Q: What does DFT (r2SCAN) give for tetragonal Al2 Co3 Fe1 (P4/mmm)?
A: The unscreened plasma energy of free electrons is 4.35 eV, the lowest plasmon is 18.13 eV, the sunlight absorbed by an opaque piece is 46 %, the daylight through a 10 nm film is 21 %, the width of hyperbolic range is 0.00 eV and the mean interband ε2 from 800 to 2500 nm is 22.

Q: What does DFT (r2SCAN) give for TaSeS2 (Pnma)?
A: The unscreened plasma energy of free electrons is 3.36 eV, the least unscreened plasma energy over polarisations is 0.57 eV, the lowest plasmon is 20.48 eV, the sunlight absorbed by an opaque piece is 58 %, the daylight through a 10 nm film is 57 % and the width of hyperbolic range is 1.42 eV.

Task: estimate the DFT (r2SCAN) result for rhombohedral Ba3 Bi1 Pd8 (R3m).
Answer: unscreened plasma energy of free electrons 2.02 eV, least unscreened plasma energy over polarisations 1.29 eV, lowest plasmon 22.99 eV, sunlight absorbed by an opaque piece 50 %, daylight through a 10 nm film 27 % and width of hyperbolic range 0.00 eV

Q: What does DFT (r2SCAN) give for Ir2ZrAl (I4/mmm)?
A: The unscreened plasma energy of free electrons is 5.16 eV, the least unscreened plasma energy over polarisations is 1.29 eV, the lowest plasmon is 19.42 eV, the interband onset is 1.13 eV, the sunlight absorbed by an opaque piece is 43 % and the daylight through a 10 nm film is 20 %.

Task: estimate the DFT (r2SCAN) result for trigonal Ag1 Ga2 (P-3m1).
Answer: unscreened plasma energy of free electrons 8.55 eV, least unscreened plasma energy over polarisations 6.54 eV, lowest plasmon 12.26 eV, plasmonic quality −ε1/ε2 at 633 nm 0.89, sunlight absorbed by an opaque piece 20 % and daylight through a 10 nm film 14 %

Q: What does DFT (r2SCAN) give for hexagonal Lu5 O1 Sn3 (P6_3/mcm)?
A: The unscreened plasma energy of free electrons is 2.00 eV, the least unscreened plasma energy over polarisations is 1.86 eV, the lowest plasmon is 14.65 eV, the sunlight absorbed by an opaque piece is 53 %, the daylight through a 10 nm film is 26 % and the width of hyperbolic range is 0.00 eV.

Q: What does DFT (r2SCAN) give for tetragonal Al4 Ca2 Cu1 Ge2 (I4/mmm)?
A: The unscreened plasma energy of free electrons is 3.84 eV, the least unscreened plasma energy over polarisations is 2.62 eV, the lowest plasmon is 14.67 eV, the sunlight absorbed by an opaque piece is 50 %, the daylight through a 10 nm film is 19 % and the width of hyperbolic range is 0.00 eV.

Q: What does DFT (r2SCAN) give for orthorhombic Ag1 Ca2 (Pnma)?
A: The unscreened plasma energy of free electrons is 3.65 eV, the least unscreened plasma energy over polarisations is 3.51 eV, the lowest plasmon is 4.05 eV, the width of clear window above plasmon is 0.00 eV, the plasmonic quality −ε1/ε2 at 633 nm is 1.8 and the sunlight absorbed by an opaque piece is 24 %.